Q: What does r2SCAN ΔSCF give for a Zn atom (with a share of the trapped electrons; neighbours O at 1.93, 2.03 and 2.17 Å; nearest metal Zn at 2.41 Å; 2.7 Å from the defect) at interstitial H (charge -1; as a hydroxyl; nearest metals Zn at 2.3 Å, Zn at 2.4 Å, Zn at 2.5 Å, In at 2.5 Å and Zn at 2.7 Å) in a-InGaZnO (In:Ga:Zn = 2:1:3) (remark: not checked against measurements; a learned potential made the glass; it may ionize in a larger cell; metals trap two of the electrons, and in HSE06 such forms are almost never as stable as charge +1; includes a lasting rearrangement of the glass; without the cell's charged background, about 0.2 eV higher per unit of positive charge)?
A: The E$_{B}$(Zn 2p) − ⟨E$_{B}$(Zn 2p, defect-free film)⟩ is -0.15 eV.

Task: estimate the HSE06 ΔSCF on r2SCAN geometries result for a scandium-for-zinc substitution in wurtzite ZnO (#186) (charge +1, atom: Zn with 4 O at 1.95 to 2.02 Å, 3.2 Å from the defect) (remark: such values missed their lab check, which had only other elements).
Answer: E$_{B}$(Zn 2p) − E$_{B}$(Zn 2p, perfect crystal) 0.54 eV

Q: What does HSE06 ΔSCF on r2SCAN geometries give for a Zn atom (with a share of the trapped electrons; neighbours O at 1.94, 1.99 and 1.99 Å; nearest metal Ga at 2.55 Å; 1.75 Å from the defect) at an O vacancy (charge 0; the missing O was bonded to 1 In, 1 Ga and 2 Zn; nearest metals Ga at 1.6 Å, Zn at 1.8 Å, In at 2.2 Å, Zn at 2.6 Å and Ga at 3.5 Å) in amorphous InGaZnO4 of low density (5.53 g/cm³) (remark: not checked against measurements; a learned potential made the glass)?
A: The E$_{B}$(Zn 2p) − ⟨E$_{B}$(Zn 2p, defect-free film)⟩ is -0.21 eV.

Task: estimate the HSE06 ΔSCF on r2SCAN geometries result for a Zn atom (neighbours O at 1.94, 1.96 and 2.09 Å; H at 1.75 Å; nearest metal In at 3.02 Å; 1.75 Å from the defect) at an O vacancy holding one H (charge +1; as H on metal; the missing O was bonded to 1 In and 2 Zn; nearest metals Zn at 1.8 Å, In at 2.0 Å, Zn at 3.0 Å, Zn at 3.1 Å and Ga at 3.1 Å) in a-InGaZnO (In:Ga:Zn = 1:1:4) (remark: not checked against measurements; a learned potential made the glass; without the cell's charged background, about 0.2 eV higher per unit of positive charge).
Answer: E$_{B}$(Zn 2p) − ⟨E$_{B}$(Zn 2p, defect-free film)⟩ 0.36 eV

Task: estimate the HSE06 ΔSCF on r2SCAN geometries result for a Zn atom (with a share of the trapped electrons; neighbours O at 1.98, 1.98 and 2.29 Å; nearest metal Zn at 2.51 Å; 2.93 Å from the defect) at interstitial H (charge -1; as a hydroxyl; nearest metals Ga at 2.3 Å, Zn at 2.5 Å, Zn at 2.8 Å, Zn at 2.9 Å and Zn at 3.0 Å) in Ga-Zn-O in the amorphous phase (Ga:Zn at. ratio 1:1) (remark: not checked against measurements; a learned potential made the glass; metals trap two of the electrons, and in HSE06 such forms are almost never as stable as charge +1; includes a lasting rearrangement of the glass; without the cell's charged background, about 0.2 eV higher per unit of positive charge).
Answer: E$_{B}$(Zn 2p) − ⟨E$_{B}$(Zn 2p, defect-free film)⟩ 0.10 eV

Task: estimate the HSE06 ΔSCF on r2SCAN geometries result for a Zn atom (neighbours O at 1.90, 1.97, 2.03 and 2.07 Å; nearest metal In at 3.02 Å) in a-InGaZnO (In:Ga:Zn = 2:1:2) (pristine structure from quench run 4) (remark: not checked against measurements; a learned potential made the glass).
Answer: E$_{B}$(Zn 2p) − ⟨E$_{B}$(Zn 2p, defect-free film)⟩ 0.03 eV

Task: estimate the LAK ΔSCF on r2SCAN geometries result for a Zn atom (with a share of the trapped electrons; neighbours O at 1.94, 1.94 and 2.03 Å; nearest metal In at 2.68 Å; 1.68 Å from the defect) at an O vacancy (charge 0; the missing O was bonded to 1 In and 4 Zn; nearest metals Zn at 1.7 Å, Zn at 1.7 Å, In at 2.3 Å, Zn at 2.3 Å and Zn at 2.4 Å) in In-Zn-O in the amorphous phase (In:Zn at. ratio 1:5) (remark: not checked against measurements; a learned potential made the glass; it may ionize in a larger cell).
Answer: E$_{B}$(Zn 2p) − ⟨E$_{B}$(Zn 2p, defect-free film)⟩ -0.18 eV

Task: estimate the HSE06 ΔSCF on r2SCAN geometries result for a Zn atom (neighbours O at 1.92, 1.97, 2.10 and 2.35 Å; H at 1.64 Å; nearest metal Zn at 2.78 Å; 1.64 Å from the defect) at an O vacancy holding two H (charge 0; as two H on metals; the missing O was bonded to 1 In and 3 Zn; nearest metals Zn at 1.9 Å, Zn at 1.9 Å, In at 2.1 Å, Zn at 2.2 Å and In at 3.6 Å) in a-InGaZnO (In:Ga:Zn = 5:1:6) (remark: not checked against measurements; a learned potential made the glass).
Answer: E$_{B}$(Zn 2p) − ⟨E$_{B}$(Zn 2p, defect-free film)⟩ -0.04 eV

Task: estimate the r2SCAN ΔSCF result for a Zn atom (neighbours O at 1.92, 1.93 and 1.96 Å; H at 1.64 Å; nearest metal Ga at 2.99 Å; 1.64 Å from the defect) at interstitial H (charge -1; as H on metal; nearest metals Zn at 1.6 Å, In at 1.8 Å, In at 3.2 Å, In at 3.4 Å and Ga at 3.5 Å) in a-InGaZnO (In:Ga:Zn = 2:1:1) (remark: not checked against measurements; a learned potential made the glass; usually not the lowest form at this charge; includes a lasting rearrangement of the glass; without the cell's charged background, about 0.2 eV higher per unit of positive charge).
Answer: E$_{B}$(Zn 2p) − ⟨E$_{B}$(Zn 2p, defect-free film)⟩ -0.29 eV

Task: estimate the HSE06 ΔSCF on r2SCAN geometries result for a Zn atom (neighbours O at 1.94, 1.97, 2.03 and 2.15 Å; nearest metal Zn at 2.72 Å; 3.2 Å from the defect) at an O vacancy (charge +2; the missing O was bonded to 4 Zn; nearest metals Zn at 2.2 Å, Zn at 2.6 Å, Zn at 3.0 Å, Ga at 3.1 Å and Zn at 3.2 Å) in Ga-Zn-O in the amorphous phase (Ga:Zn at. ratio 1:2) (remark: not checked against measurements; a learned potential made the glass; without the cell's charged background, about 0.2 eV higher per unit of positive charge).
Answer: E$_{B}$(Zn 2p) − ⟨E$_{B}$(Zn 2p, defect-free film)⟩ 0.19 eV

Task: estimate the r2SCAN ΔSCF result for a Zn atom (neighbours O at 1.90, 1.92 and 2.00 Å; H at 1.76 Å; nearest metal Zn at 3.13 Å; 1.76 Å from the defect) at an O vacancy holding one H (charge +1; as H on metal; the missing O was bonded to 3 In and 1 Zn; nearest metals Zn at 2.2 Å, In at 2.2 Å, In at 2.3 Å, In at 2.3 Å and Zn at 3.4 Å) in In-Zn-O in the amorphous phase (In:Zn at. ratio 2:1) (remark: not checked against measurements; a learned potential made the glass; without the cell's charged background, about 0.2 eV higher per unit of positive charge).
Answer: E$_{B}$(Zn 2p) − ⟨E$_{B}$(Zn 2p, defect-free film)⟩ 0.18 eV

Q: What does r2SCAN ΔSCF give for a Zn atom (with a share of the trapped electrons; neighbours O at 1.90, 2.06 and 2.10 Å; nearest metal In at 2.58 Å; 5.87 Å from the defect) at an O vacancy holding one H (charge -1; as H on metal; the missing O was bonded to 1 In, 1 Ga and 1 Zn; nearest metals Ga at 2.1 Å, Zn at 2.3 Å, Zn at 3.1 Å, In at 3.4 Å and Zn at 3.5 Å) in a-InGaZnO (In:Ga:Zn = 1:3:6) (remark: not checked against measurements; a learned potential made the glass; it may ionize in a larger cell; metals trap two of the electrons, and in HSE06 such forms are almost never as stable as charge +1; without the cell's charged background, about 0.2 eV higher per unit of positive charge)?
A: The E$_{B}$(Zn 2p) − ⟨E$_{B}$(Zn 2p, defect-free film)⟩ is -0.14 eV.

Q: What does r2SCAN ΔSCF give for a Zn atom (neighbours O at 1.94, 1.96 and 2.24 Å; H at 1.61 Å; nearest metal Zn at 2.57 Å; 1.61 Å from the defect) at interstitial H (charge -1; as H on metal; nearest metals Zn at 1.6 Å, Zn at 2.0 Å, Ga at 2.5 Å, In at 3.2 Å and In at 3.2 Å) in a-InGaZnO (In:Ga:Zn = 4:2:3) (remark: not checked against measurements; a learned potential made the glass; usually not the lowest form at this charge; without the cell's charged background, about 0.2 eV higher per unit of positive charge)?
A: The E$_{B}$(Zn 2p) − ⟨E$_{B}$(Zn 2p, defect-free film)⟩ is 0.05 eV.

Q: What does HSE06 ΔSCF give for a Zn atom (bonded to 3 O at 1.90 to 1.92 Å; 2.4 Å into the amorphous In3GaZn2O8 from the interface) in a stack of amorphous In$_{3}$GaZn$_{2}$O$_{8}$ capped with amorphous HfO$_{2}$ (remark: atoms' shifts narrowly missed their lab check; one small model of the interface)?
A: The E$_{B}$ − ⟨E$_{B}$⟩ for Zn 2p (average taken inside the amorphous In$_{3}$GaZn$_{2}$O$_{8}$) is 0.78 eV.

Q: What does HSE06 ΔSCF on r2SCAN geometries give for a Zn atom (neighbours O at 1.98, 2.00, 2.02 and 2.07 Å; nearest metal Ga at 3.03 Å) in a-InGaZnO (In:Ga:Zn = 1:3:2) (pristine structure from quench run 3) (remark: not checked against measurements; a learned potential made the glass)?
A: The E$_{B}$(Zn 2p) − ⟨E$_{B}$(Zn 2p, defect-free film)⟩ is -0.22 eV.

Q: What does r2SCAN ΔSCF on HSE06 geometries give for a Zn atom (bonded to 4 O at 1.94 to 2.00 Å; 4.1 Å from the defect's centre; 3.1 Å into the amorphous InGaZnO4 from the interface) at a Ga vacancy with added H (charge -2; 2.9 Å into the amorphous InGaZnO4 from the interface) in a stack of amorphous InGaZnO$_{4}$ capped with amorphous SiO$_{2}$ (remark: atoms' shifts narrowly missed their lab check; one small model of the interface; includes a wider rearrangement of the stack)?
A: The Zn 2p chemical shift from the average binding energy in the bulk-like region of the amorphous InGaZnO$_{4}$ in the absence of the defect is -0.45 eV.